Calculated properties

Formula & Space group & System & Theory & Result \\
\hline
CaMoO3 & Pnma & bands: r2scan & constrained RPA (on r²SCAN's bands without spin) & partially screened Coulomb interaction U of the frontier d bands (cRPA) 3.0 eV; constrained-RPA Hund's rule coupling in the frontier d manifold 0.30 eV; U_cRPA/W for the frontier d states 0.99; interionic electron-transfer cost normalised to the hopping-induced spread of the orbitals 0.96 \\
SrCuF4 & I4/mcm & bands: r2scan & constrained RPA (on r²SCAN's bands without spin) & partially screened Coulomb interaction U of the frontier d bands (cRPA) 6.8 eV; U_cRPA/W for the frontier d states 20.76; interionic electron-transfer cost normalised to the hopping-induced spread of the orbitals 26.99 \\
Y$_{2}$Ru$_{2}$O$_{7}$ pyrochlore & - & bands: r2scan & constrained RPA (on r²SCAN's bands without spin) & partially screened Coulomb interaction U of the frontier d bands (cRPA) 2.7 eV; constrained-RPA Hund's rule coupling in the frontier d manifold 0.30 eV; U_cRPA/W for the frontier d states 1.33; interionic electron-transfer cost normalised to the hopping-induced spread of the orbitals 1.51 \\